We ran DFT-PBEsol on tetragonal Y$_2$PtZn in P4/mmm (+1% (001) biaxial strain) (remark: without LO-TO splitting) and found that its highest optical phonon frequency at Γ is 189 cm⁻¹.
When hexagonal CoAl in P$\bar{6}$m2 is calculated with DFT-PBE (remark: without LO-TO splitting), the highest optical phonon frequency at Γ is 384 cm⁻¹.
We ran DFT-PBE on chalcopyrite AgAlSe$_2$ in I$\bar{4}$2d (+1.5% (110) biaxial strain) (remark: without LO-TO splitting) and found that its highest optical phonon frequency at Γ is 337 cm⁻¹.
When trigonal In$_6$PAs$_5$ in P3m1 (+2.4% equibiaxial strain in (0001), other strain components zero) is calculated with GFN1-xTB (tight binding) (remark: without LO-TO splitting), the highest optical phonon frequency at Γ is 316 cm⁻¹.